Calculated properties

PET-OMAD-S+D3(BJ) (machine-learned potential) gives Cd$_2$Hg$_3$S$_2$Te$_3$ [R3m] a formation energy of -0.22 eV per atom.
MS-B86bl predicts that Pb3MgSe2Te2 [R3m] (remark: doubtful: it includes the strain energy of another functional's geometry) has a formation energy of -0.55 eV per atom.
PBEsol gives ScPdCu$_3$Ni [R3m] a formation energy of -0.38 eV per atom.
rSCAN gives Pt$_2$NiZn [Cmmm] a formation energy of -0.36 eV per atom.
rVV10 predicts that Ba$_3$SrTe$_2$Br$_4$ [Pm] has a formation energy of -2.17 eV per atom.
PBEsol predicts that MgBe$_2$ZnSe$_2$S$_2$ [P2] has a formation energy of -0.93 eV per atom.
PBEsol predicts that Ca$_5$As$_8$ [C2/m] has a formation energy of -0.82 eV per atom.
LDA gives C$_2$BrNO [P-1] (remark: doubtful: it includes the strain energy of another functional's geometry) a formation energy of -0.01 eV per atom.
r2SCAN+SOC predicts that HfMo$_2$SiC$_4$ [P3m1] has a formation energy of 0.09 eV per atom.
AM05 predicts that AgCuC$_2$ [C2/m] (remark: doubtful: it includes the strain energy of another functional's geometry) has a formation energy of 1.85 eV per atom.
r2SCAN predicts that Au$_6$TeO$_6$ [R-3] (remark: doubtful) has a formation energy of -0.19 eV per atom.
r2SCAN+D3(BJ) gives Ba$_2$AlO$_3$Br [P4/nmm] a formation energy of -3.01 eV per atom.
SCAN+rVV10 predicts that AuCoP [F-43m] has a formation energy of -0.03 eV per atom.
PET-OMat-S (machine-learned potential) gives Ta$_2$Cr [P4/nmm] a formation energy of 0.09 eV per atom.
SOGGA predicts that Nb2AuC [R-3m] has a formation energy of -0.48 eV per atom.
r2SCAN+SOC predicts that MoSi$_3$C$_4$ [P3m1] (remark: doubtful: it includes the strain energy of another functional's geometry) has a formation energy of -0.06 eV per atom.
RPA@r2SCAN predicts that Li$_2$MgZnH$_6$ [R3] has a formation energy of -0.20 eV per atom.
MS2 predicts that CrAg$_3$Se$_4$ [P-43m] (remark: doubtful: it includes the strain energy of another functional's geometry) has a formation energy of -0.10 eV per atom.
rVV10 predicts that HfZrPtTe$_4$S$_2$ [Cm] has a formation energy of -0.70 eV per atom.
LDA predicts that Na$_7$SbO$_6$ [R3] (remark: doubtful: it includes the strain energy of another functional's geometry) has a formation energy of -1.67 eV per atom.
r2SCAN predicts that TiSnTe [P4/nmm] has a formation energy of -0.45 eV per atom.
r2SCAN gives AuAlS$_2$ [R-3m] a formation energy of -0.87 eV per atom.
HSE06 predicts that V6WMo [Amm2] (remark: doubtful: it includes the strain energy of another functional's geometry) has a formation energy of -0.06 eV per atom.
PBEsol gives In5Al2P4As3 [R3m] a formation energy of -0.27 eV per atom.